Calculated properties

At the r²SCAN+rVV10 with HSE06 band edges level, the point defect v_Mg in In₂Mg₂Se₅ (P3̄m1) shows a zero-phonon line energy E_ZPL for capture of an electron by the defect with charge -1 of 0.44 eV, a lattice relaxation energy for electron capture by the -1 charge state of 0.41 eV, an average vibrational quantum for electron capture by a centre of charge -1 of 26 meV, a lower bound to the Huang-Rhys S factor for electron capture at a centre in charge state -1 of 16.0 and a classical electron capture barrier for charge state -1 of 0.00 eV.